Pd2Cu13 [P-1, triclinic] by PET-OMat-S (machine-learned potential) → ΔHf -0.05 eV/atom
IrPd7 [Fm-3m, cubic] by DFT-PBEsol (remark: without LO-TO splitting) → highest optical phonon frequency at Γ 240 cm^-1
RuMo3 [P21/m] by DFT-PBEsol → ΔHf 0.22 eV/atom
Mg3Y4Sn [R-3m] by DFT (r2SCAN) → average volume per atom 26.9 Å³/atom
C7H4Cl2O [P21, monoclinic], external pressure of 4 GPa by DSH → computed lowest direct band-gap energy E_dir 4.779 eV
CaI2 [Pnma, orthorhombic] by DFT (r2SCAN) → bulk modulus 13 GPa
CaBiSe2Br [C2/m, monoclinic] by DFT (r2SCAN) → computed lowest direct band-gap energy E_dir 2.157 eV
Mo2W2S5Te3 [P3m1] by HISS → computed lowest direct band-gap energy E_dir 0.860 eV
Rb4AuI2Cl [P-1, triclinic] by PBEsol+D3 (remark: doubtful: it includes the strain energy of another functional's geometry) → ΔHf -1.50 eV/atom
PbGe2SeTe2 [Cm, monoclinic] by DFT (LDA) (remark: doubtful: it includes the strain energy of another functional's geometry) → ΔHf -0.23 eV/atom
cinnabar (HgS), external pressure of 1.5 GPa by optPBE-vdW → me* 0.72 m0; vs experiment: HgS (zinc blende, F-43m) at ambient pressure: electron mass = 0.05 m_e
Ag3Ru4 [R-3m, rhombohedral] by DFT-PBEsol → calculated density 11.69 g/cm3, nearest-neighbor distance averaged over all atoms 2.614 Å, lattice parameter a 2.726 Å, cell length c 48.20 Å, avg. NN distance at the Ru site (12 neighbors) 2.716 Å